Q: What does r2SCAN give for Zr5N6 in C2/m, No. 12?
A: The calculated band gap Eg is 0.00 eV.

Task: estimate the HSE06 result for Mg2Zn3Se5 in C2, No. 5.
Answer: calculated band gap Eg 2.83 eV

Q: What does r2SCAN+U give for Cu2NiO3 in Pmmn, No. 59?
A: The calculated band gap Eg is 1.83 eV.

Q: What does r2SCANh give for ScPaS4 in R-3m, No. 166?
A: The calculated band gap Eg is 1.62 eV.